With r2SCAN ΔSCF on HSE06 geometries, we obtain for a C atom (bonded to 1 F at 1.33 Å and 3 Si at 1.99 to 2.03 Å; bonded to the added F; 0.4 Å into the amorphous SiO2 from the interface at the Si face (0001) of 4H-SiC) at a C dangling bond (backed by three Si, a C adatom over a second-layer C) with added F (charge 0; 1.1 Å into the amorphous SiO2 from the interface at the Si face (0001) of 4H-SiC) in a stack of SiO2 on the polar planes of SiC (4H polytype) (remark: atoms' shifts narrowly missed their lab check; one small model of the interface; includes this model's interface dipole) a core-level C 1s binding-energy shift (relative to the mean line inside the 4H-SiC without the defect) of 2.46 eV. With HSE06 ΔSCF on r2SCAN+rVV10 geometries, we obtain for a C atom (in C6H18HfN3; bonded to 3 H and N; one of 6 alike) of the adsorbed product of the step O-H* + HfCp(NMe2)3 → O-Hf(NMe2)3* + CpH on hydroxylated m-HfO2(-111) with terminal and bridging OH coverages of 2.3 and 2.3 nm⁻² (coverage 0.76 per nm²) (remark: not checked against measurements; the product may have lower forms) a core-level C 1s binding-energy shift (relative to C bonded to 3 H and N in gaseous HfCp(NMe2)3) of 0.00 eV. Calculations on a C atom (in C2H5; bonded to 2 H and C, and to 2 Mo of the surface) of reacted ZnEt2 (split into C2H5Zn (on Mo) and C2H5 (on Mo)) on Mo(110) with one threefold-site O atom per two top-layer Mo atoms (2×1 periodicity) (coverage 0.89 per nm²) with r2SCAN ΔSCF on r2SCAN+rVV10 geometries (remark: not checked against measurements; other products may be lower) yield a core-level C 1s binding-energy shift (relative to C bonded to 2 H, C and Zn in gaseous ZnEt2, after adding the adsorbate-free surface's work function) of -0.90 eV, an initial-state part of the C 1s shift (relative to C bonded to 2 H, C and Zn in gaseous ZnEt2, after adding the adsorbate-free surface's work function) of 1.81 eV and a final-state (screening) part of the C 1s shift (relative to C bonded to 2 H, C and Zn in gaseous ZnEt2, after adding the adsorbate-free surface's work function) of -2.71 eV. Calculations on a C atom (in C4H8O; bonded to H, O and C, and to Si of the surface) of reacted butanal (inserted into a surface Si-Si bond) on (2×1)-reconstructed Si(100) surface with each dimer atom capped by one Cl (coverage 0.85 per nm²) with HSE06 ΔSCF on r2SCAN+rVV10 geometries (remark: not checked against measurements; other products may be lower) yield a core-level C 1s binding-energy shift (relative to C bonded to H, O and C in gaseous butanal) of -2.86 eV. Calculations on a C atom (in C9H15Pt; bonded to 3 C and Pt) of the adsorbed product of the step Pt(MeCp)Me3 → C9H15Pt* + H* (Pt(MeCp)Me3 dissociates at a C-H bond of the ring's methyl) on clean Ir(111) surface (coverage 0.98 per nm²) with PBEsol ΔSCF on r2SCAN+rVV10 geometries (remark: not checked against measurements; the product may have lower forms) yield a core-level C 1s binding-energy shift (relative to C bonded to 3 C and Pt in gaseous Pt(MeCp)Me3, after adding the adsorbate-free surface's work function) of 0.11 eV. With r2SCAN ΔSCF, we obtain for a carbon–gallium defect pair (C_Al–Ga_Al) in corundum (Al2O3) (charge +1, atom: C with 3 O at 1.30 Å, part of the defect) (remark: such values missed their lab check; less sure, as charge may have moved towards the hole) a core-level C 1s binding-energy shift (relative to C on Al's site at charge +1) of -0.03 eV and a final-state (screening) part of the C 1s shift (relative to C on Al's site at charge +1) of 0.01 eV. Calculations on a C atom (bonded to 2 H, C and In; one of 2 alike) of intact adsorbed InEt3 on bare amorphous InGaZnO4 (coverage 0.86 per nm²) with HSE06 ΔSCF on r2SCAN+rVV10 geometries (remark: not checked against measurements; one small patch, and a learned potential made the glass; at best metastable, as a reacted form is lower) yield a core-level C 1s binding-energy shift (relative to C bonded to 2 H, C and In in gaseous InEt3) of -0.09 eV. Calculations on a C atom (in a molecule with no bond to the surface; bonded to H, O and 2 C) of intact adsorbed iPrOH on (101) face of alpha-cristobalite SiO2 with 2.4 O-bound trimethylsilyl groups and 2.4 OH groups per square nanometre (coverage 0.61 per nm²) with PBEsol ΔSCF on r2SCAN+rVV10 geometries (remark: not checked against measurements; one of several forms of this termination) yield a core-level C 1s binding-energy shift (relative to C bonded to H, O and 2 C in gaseous iPrOH) of -0.98 eV. With r2SCAN ΔSCF on r2SCAN+rVV10 geometries, we obtain for a C atom (in C6H18HfN3; bonded to 3 H and N; one of 6 alike) of the adsorbed product of the step O-H* + Hf(NMe2)4 → O-Hf(NMe2)3* + HNMe2 on AlN(10-10) surface with every topmost Al capped by one OH and every topmost N by one H (coverage 1.08 per nm²) (remark: not checked against measurements; the surface is metastable, as it has a lower form; the product may have lower forms) a core-level C 1s binding-energy shift (relative to C bonded to 3 H and N in gaseous Hf(NMe2)4) of -1.17 eV, an initial-state part of the C 1s shift (relative to C bonded to 3 H and N in gaseous Hf(NMe2)4) of -0.27 eV and a final-state (screening) part of the C 1s shift (relative to C bonded to 3 H and N in gaseous Hf(NMe2)4) of -0.90 eV. Calculations on a C atom (bonded to 2 O and C) of intact adsorbed EtCOOH on O-precovered Ru(0001) (0.25 ML, hcp sites, 2×2) (coverage 0.99 per nm²) with r2SCAN ΔSCF on r2SCAN+rVV10 geometries (remark: not checked against measurements) yield a core-level C 1s binding-energy shift (relative to C bonded to 2 O and C in gaseous EtCOOH, after adding the adsorbate-free surface's work function) of -2.16 eV, an initial-state part of the C 1s shift (relative to C bonded to 2 O and C in gaseous EtCOOH, after adding the adsorbate-free surface's work function) of 1.60 eV and a final-state (screening) part of the C 1s shift (relative to C bonded to 2 O and C in gaseous EtCOOH, after adding the adsorbate-free surface's work function) of -3.76 eV. Calculations on a C atom (in C6H18N3Si; bonded to 3 H and N; one of 6 alike) of reacted SiH(NMe2)3 (split into C6H18N3Si (on Co and Si) and H (on Co)) on adsorbate-free CoSi2(111) cut to expose an intact Si-Co-Si sandwich layer (coverage 0.91 per nm²) with RPBE ΔSCF on r2SCAN+rVV10 geometries (remark: not checked against measurements; other products may be lower) yield a core-level C 1s binding-energy shift (relative to C bonded to 3 H and N in gaseous SiH(NMe2)3, after adding the adsorbate-free surface's work function) of -0.06 eV. With r2SCAN ΔSCF on r2SCAN+rVV10 geometries, we obtain for a C atom (in C4H8O; bonded to H, O and C, and to N of the surface) of reacted butanal (inserted into a surface Si-N bond) on a-Si3N4 with 4.3 NH2 sites and 4.3 NH sites per nm² of surface (coverage 0.86 per nm²) (remark: not checked against measurements; one small patch, and a learned potential made the glass; the surface is metastable, as it has a lower form; other products may be lower) a core-level C 1s binding-energy shift (relative to C bonded to H, O and C in gaseous butanal) of -2.71 eV, an initial-state part of the C 1s shift (relative to C bonded to H, O and C in gaseous butanal) of -0.89 eV and a final-state (screening) part of the C 1s shift (relative to C bonded to H, O and C in gaseous butanal) of -1.82 eV. With r2SCAN ΔSCF on r2SCAN+rVV10 geometries, we obtain for a C atom (bonded to H and 2 C; one of 4 alike) of intact adsorbed benzotriazole on pristine NiAl(110) (coverage 1.08 per nm²) (remark: not checked against measurements) a core-level C 1s binding-energy shift (relative to C bonded to H and 2 C in gaseous benzotriazole, 1.38 and 1.40 Å from its heavy neighbours, after adding the adsorbate-free surface's work function) of -1.22 eV, an initial-state part of the C 1s shift (relative to C bonded to H and 2 C in gaseous benzotriazole, 1.38 and 1.40 Å from its heavy neighbours, after adding the adsorbate-free surface's work function) of 1.49 eV and a final-state (screening) part of the C 1s shift (relative to C bonded to H and 2 C in gaseous benzotriazole, 1.38 and 1.40 Å from its heavy neighbours, after adding the adsorbate-free surface's work function) of -2.71 eV.